{"compound": "hydroxylated monoclinic HfO2 (-111) with terminal and bridging OH densities of 2.3 and 2.3 nm⁻² respectively", "system": "reaction O-AlEt2* + H2O → O-AlEt(OH)* + C2H6 (co-reactant's ligand exchange; following O-H* + AlEt3 → O-AlEt2* + C2H6; the grafted Al is bonded to one O and one OH of the surface), cell area 1.31 nm²", "method": "r2SCAN+rVV10", "highest occupied level of the slab (before the step, relative to vacuum) [eV]": -5.92, "lowest unoccupied level of the slab (before the step, relative to vacuum) [eV]": -2.15, "change in the cell's outward dipole (at the transition state, from the surface before the step) [e Å]": 0.21}
{"compound": "Ru1 Ti1", "space_group": "Pm-3m", "system": "beryllium substitutional on titanium (BeTi), rich limits from the elemental reference phases or the onset of spontaneous vacancy formation, neglecting secondary compound phases", "method": "RPBE on r2SCAN geometries", "remark": "not checked against measurements; may not be converged with the cell's size", "solution energy (Ru-rich, Be from bulk Be) [eV]": -0.60, "solution energy (Ti-rich, Be from bulk Be) [eV]": 0.88}
{"compound": "HfB2", "space_group": "P6/mmm", "system": "dissolved Nb, rich limits set by the pure elements or spontaneous vacancies, ignoring other compounds", "method": "PBEsol on r2SCAN geometries", "remark": "not checked against measurements; may not be converged with the cell's size; this route is in doubt", "equilibrium activation energy of diffusion as an interstitial, from its most stable site (Hf-rich) [eV]": 15.11, "equilibrium activation energy of diffusion as an interstitial, from its most stable site (B-rich) [eV]": 18.35}
{"compound": "Al2 Mg1 O4", "space_group": "Fd-3m", "system": "spinel-type structure, shear on the (111) plane in the [11-2] direction, remaining stresses relaxed to zero", "method": "r²SCAN", "remark": "past the first instability in r2SCAN", "strain energy (at 52.5% shear strain) [meV/atom]": 397.8}
{"compound": "amorphous 10:1:1 indium-gallium-zinc oxide", "system": "Zn atom (bonded to 4 O; 2.74 Å from the defect) at an O vacancy holding one H (charge -1; as H on metal; the missing O was bonded to 4 In; nearest metals In at 1.7 Å, In at 1.9 Å, In at 2.6 Å, In at 2.6 Å and In at 4.0 Å)", "method": "r²SCAN", "remark": "such values missed their lab check; a learned potential made the glass; it may ionize in a larger cell; metals trap two of the electrons, and in HSE06 such forms are almost never as stable as charge +1", "quadrupole coupling C_Q of ⁶⁷Zn [MHz]": -16.1, "field-gradient asymmetry η": 0.44}
{"compound": "near-interface oxygen vacancy in the a-Al2O3/ZnO(11-20) stack", "system": "0.6 Å from interface 2 on the ZnO side, at a site with 1 Al and 3 Zn nearest neighbours", "method": "HSE", "remark": "one site in one model", "net spin moment (charge state 0) [μB]": 0.00, "shortest distance across the vacancy, Zn-Zn (charge state 0) [Å]": 2.52}
{"compound": "4H-SiC", "system": "nitrogen–nitrogen defect pair (NC–NC), ground-state structure at each charge state q", "method": "HSE", "remark": "the pair may not be bound; its two charges lie on unlike sites or axes; it may have changed its form; a charge isn't stable at this strain; not checked against measurements", "transition level above the valence band top at +2% biaxial strain in the (001) plane (+1/0) [eV]": 2.146, "transition level above the valence band top at +1% strain under uniaxial stress along [100] in the most favourable orientation (+1/0) [eV]": 2.649}
{"compound": "hydrogen-terminated silicon (100)-(2×1) with singly capped dimer atoms, modified by adding 5.1 × 10¹⁴ cm⁻² of HCl", "system": "recoil ejection of SiH3 from the surface, recoil: 4.047 eV to whole SiH3, direction: outward normal, surface attachment: 1 Si-Si bond, depth of group's Si below highest atom: 2.39 Å, cell: 1.18 nm², temperature: 0 K, one trajectory", "method": "r2SCAN molecular dynamics", "gain in potential energy (at 10.43 fs) [eV]": 0.69, "gain in potential energy (at 23.01 fs) [eV]": 1.69, "gain in potential energy (at 38.41 fs) [eV]": 2.51, "gain in potential energy (at 62.61 fs) [eV]": 3.13, "gain in potential energy (at 97.7 fs) [eV]": 3.31, "gain in potential energy (at 147.89 fs) [eV]": 3.09}
{"compound": "In vacancy near the interface of Al2O3 on cation-terminated In0.5Ga0.5As(001)", "system": "9.3 Å into the In0.5Ga0.5As from interface 2, the lower cation-terminated (001) face of In0.5Ga0.5As against Al2O3, at a site bonded to 4 As", "method": "r²SCAN", "remark": "one site in one model; a metastable level in HSE06; the defect moves or rebonds away from this site; the same calculation in HSE06 missed its lab check", "transition level above valence band of In0.5Ga0.5As (+1/-1) [eV]": 0.16}
{"compound": "H-terminated Si0.5Ge0.5(100)-(2×1) with one H per dimer atom", "system": "etch step (*Ge)2(*SiH)Ge• + C2F6(g) → (*Ge)2(*SiH)GeF + CF3(CF2)(g) (the dangling bond taking F from C2F6), cell area 1.22 nm²", "method": "r2SCAN+rVV10", "remark": "one random arrangement of the alloy", "Ge-F distance at the transition state (a bond that the reaction forms) [Å]": 2.09, "F-C distance at the transition state (a bond that the reaction breaks) [Å]": 1.75, "lower bound on the transition state's imaginary frequency [cm-1]": 607}
{"compound": "As vacancy with added N near the interface of Al2O3 on GaAs(001) terminated by Ga", "system": "1.7 Å into the GaAs from interface 1, its upper cation-terminated (001) face against Al2O3", "method": "HISS", "remark": "one site in one model; shallow levels aren't counted", "stable charge with the Fermi level at the VBM of GaAs [e]": 0.00, "stable charge with the Fermi level at the CBM of GaAs [e]": -1}
{"compound": "vapor-phase ligand metathesis of RuHCl(CO)3 with SiH4 giving RuH2(CO)3 and SiH3Cl", "method": "r2SCAN-D4//ωB97X-D3(BJ)", "remark": "not checked against measurements; the saddle lies below the separated products", "activation enthalpy at 298 K (from separated reactants, singlet path) [kJ/mol]": 4.1}
{"compound": "rutile GeO2", "space_group": "P42/mnm", "system": "silicon–aluminum defect pair (SiGe–AlGe), charge 0, spin 1/2, about Cs symmetry, nucleus: O with 1 Si at 1.78 Å and 2 Ge at 1.90 to 1.95 Å, 2.54 Å from the atom with the most spin, mean of 2 alike", "method": "HSE", "principal ¹⁷O hyperfine value (smallest in size) [MHz]": 2.19, "principal ¹⁷O hyperfine value (middle in size) [MHz]": 2.35, "principal ¹⁷O hyperfine value (largest in size) [MHz]": -15.1, "core-polarization part of the isotropic ¹⁷O hyperfine coupling [MHz]": 4.58}
{"compound": "α-Al2O3", "space_group": "R-3c", "system": "C on O's site next to Y on Al's site, charge -1, spin 1/2, about C1 symmetry, nucleus: Al with 5 O at 1.88 to 2.09 Å and 1 C at 1.96 Å, 1.96 Å from the atom with the most spin", "method": "HSE", "quadrupole coupling eQVzz/h of ²⁷Al [MHz]": -14.0, "field-gradient asymmetry η": 0.10, "net spin on the atom (in its Voronoi cell) [electrons]": 0.006, "net s spin on the atom (in its PAW sphere) [electrons]": -0.002, "net p spin on the atom (in its PAW sphere) [electrons]": -0.001, "net d spin on the atom (in its PAW sphere) [electrons]": 0.003}
{"compound": "hafnon (HfSiO4)", "system": "vacancy–titanium defect pair (VO–TiHf), charge -1, spin 1/2, about Cs symmetry, nucleus: O with 1 Si at 1.61 Å, 1 Ti at 2.13 Å and 1 Hf at 2.20 Å, 2.13 Å from the atom with the most spin, mean of 2 alike", "method": "DD-PBE0 on HSE06 geometries", "isotropic ¹⁷O hyperfine coupling a [MHz]": 4.91, "axial ¹⁷O hyperfine coupling b (A∥ = a + 2b) [MHz]": -1.90, "net spin on the atom (in its Voronoi cell) [electrons]": 0.019}
{"compound": "alpha-GaN", "system": "palladium substitutional on gallium (PdGa), 1×10^20 uncharged defects per cm³, each with 3 unpaired electrons, mean over directions", "method": "r2SCAN + T-matrix and Boltzmann transport", "remark": "this method missed its lab check; leaves out scattering by the defect's spin or reorientation", "lattice thermal conductivity at 300 K (free paths limited by boundaries to 20 nm) [W/(m K)]": 16.8, "lattice thermal conductivity at 300 K (free paths limited by boundaries to 100 nm) [W/(m K)]": 36.7, "lattice thermal conductivity at 300 K (free paths limited by boundaries to 1000 nm) [W/(m K)]": 68.7}
{"compound": "amorphous gallium-zinc oxide (5:1 Ga:Zn)", "system": "O atom (bonded to 2 Ga and 1 Zn; 3.66 Å from the defect) at an O vacancy holding one H (charge -1; as H on metal; the missing O was bonded to 2 Ga and 1 Zn; nearest metals Ga at 1.4 Å, Ga at 1.8 Å, Zn at 2.8 Å, Ga at 3.2 Å and Ga at 3.3 Å)", "method": "HSE06 on r2SCAN geometries", "remark": "such values missed their lab check; a learned potential made the glass; metals trap two of the electrons", "quadrupole coupling C_Q of ¹⁷O [MHz]": 6.32}
{"compound": "C1 Ta1", "space_group": "Fm-3m", "system": "Ar bound to the Ta vacancy, Ar with 6 C and 12 Ta neighbors, including vacancy formation, chemical potentials from gaseous Ar and pure Ta", "method": "r2SCAN+rVV10 on rescaled r2SCAN geometries", "remark": "not checked against measurements", "solution energy (without zero-point energy) [eV]": 11.45, "solution energy (with zero-point energy from r2SCAN) [eV]": 11.51}
{"compound": "Zn substituting for Cu at the coincidence interface of Al-terminated θ-CuAl2(001) with two sheets of graphene", "system": "most stable site, one solute atom per 1.08 nm², matched at 3:20 surface cells, rotated by 15°, graphene strained by 3.5% and -0.4%", "method": "r2SCAN+rVV10", "remark": "an idealized interface, with no sites tried inside the graphene", "shortest Zn-Al distance from the solute [Å]": 2.55, "shortest Zn-Cu distance from the solute [Å]": 2.57, "Voronoi volume of the Zn solute [Å³]": 15.9}
{"compound": "2H-AlN", "system": "sulfur–hafnium defect pair (SN–HfAl), charge +1, spin 1/2, about Cs symmetry, nucleus: Al with 4 N at 1.86 to 1.96 Å, 2.83 Å from the atom with the most spin", "method": "r2SCAN on HSE06 geometries", "quadrupole coupling eQVzz/h of ²⁷Al [MHz]": -5.32, "net spin on the atom (in its Voronoi cell) [electrons]": 0.016}
{"compound": "W diffusion along the Σ13 (431)[-111] STGB in bcc Mo", "method": "r²SCAN", "remark": "this method missed its lab check", "segregation energy from its most stable site in bulk Mo (negative if bound) [eV]": 0.01}
{"compound": "bond-breaking step that turns adsorbed SiF3CH3 into adsorbed SiF2CH3 plus fluorine adatom on Co/Si-terminated CoSi2(110)", "method": "RPBE//rev-vdW-DF2", "remark": "not checked against measurements", "reaction energy (each species adsorbed separately) [eV]": 0.15}
{"compound": "clean W(110)", "system": "one impact of a neutral 50 eV Ar atom, θ = 30°, impact parameters 0.55 Å to the topmost W and 0.63 Å to W at 2.1 Å below the top, T = 0 K, depth z positive into the slab from the highest host atom, z < 0 above it", "method": "r2SCAN molecular dynamics", "remark": "one trajectory, not a mean", "kinetic energy of the slab (at 24.4 fs) [eV]": 4.11, "kinetic energy of the slab (at 30.1 fs) [eV]": 17.88, "kinetic energy of the slab (at 41.4 fs) [eV]": 15.71, "kinetic energy of the slab (at 52.2 fs) [eV]": 10.34, "kinetic energy of the slab (at 57.7 fs) [eV]": 9.36, "kinetic energy of the slab (at 68.5 fs) [eV]": 10.02}
{"compound": "free-standing Hf0.5Zr0.5O2 slab (parent phase: polar orthorhombic Pca21, orientation: (011), cation layers: 8)", "system": "P ∥ c, alternating Hf/Zr planes, 3 H2O(ads)/37 Å² on each face", "method": "one-shot HSE06 on r2SCAN+rVV10 orbitals and geometries", "remark": "not checked against measurements; the bare film is only metastable; sensitive to the arrangement of H", "change in ionisation energy from the bare film (from the bulk band edge, mean of both faces) [eV]": 0.42}